r²SCAN gives La$_2$AuO$_4$ in Cmce (remark: has imaginary modes; may be too low, without LO-TO splitting) a maximum phonon wavenumber of 525 cm-1.

r2SCAN+U predicts that SrCuCoF$_6$ in C2 (remark: without LO-TO splitting) has a highest phonon wavenumber at q = 0 (without LO–TO splitting) of 465 cm-1.

r²SCAN predicts that Ta2FeB2 in P4/mbm has a root-mean-square displacement of tantalum along the c axis at 298 K of 0.045 angstrom, a r.m.s. amplitude of thermal vibration of Ta transverse to the c-axis at T = 298 K of 0.045 angstrom, a root-mean-square displacement of iron along the c axis at 298 K of 0.059 angstrom, a r.m.s. amplitude of thermal vibration of Fe transverse to the c-axis at T = 298 K of 0.054 angstrom, a root-mean-square displacement of boron along the c axis at 298 K of 0.059 angstrom and a r.m.s. amplitude of thermal vibration of B transverse to the c-axis at T = 298 K of 0.064 angstrom.

r2SCAN+U and HSE06 gives Mg$_2$NbVO$_6$ in R3 an elastic stiffness constant C$_{15}$ of 6.3 GPa.

r²SCAN gives Ba$_4$Ga$_2$O$_7$ in P2$_1$/c a clamped-ion dielectric permittivity ε(∞) of 3.67, an ionic permittivity of 20.0, a refractive index n of 1.92, a linear birefringence of 0.019, a reflectance in the transparent region below the gap of 0.099 and an electronic polarisability of 25.6 Å³ per formula unit.

r2SCAN+SOC gives Mg$_2$HfTiN$_4$ in P2/m (remark: The undoped crystal's own electrons and holes change the coefficient by 10 μV/K or more up to 10¹⁸ per cm³ at 900 K, and the second set's often at heavier doping and lower temperature too. Those values hang on the gap, and on giving electrons and holes the same relaxation time. r2SCAN usually makes a gap too narrow. HSE06 gives these bands a gap of 1.54 eV) a thermoelectric power of the undoped crystal at 600 K of -144 μV/K and a thermoelectric power of the undoped crystal at 900 K of -116 μV/K.

r²SCAN gives HgP$_2$ in Pna2$_1$ an elastic stiffness constant C$_{44}$ of 41.6 GPa, an elastic stiffness constant C$_{55}$ of 36.8 GPa and an elastic stiffness constant C$_{66}$ of 37.7 GPa.

r²SCAN gives CuGaSeS in Cc a dominant Raman mode frequency of 220 cm-1, a percentage contribution of the strongest mode to the total integrated Raman intensity of 42, a differential Raman cross section per unit volume of the strongest line of 6400 ×10⁻⁹ per cm per sr, a sum of the scattering efficiencies of all Raman lines of 15000 ×10⁻⁹ per cm per sr and an isotropic average of the electronic dielectric tensor of 8.35.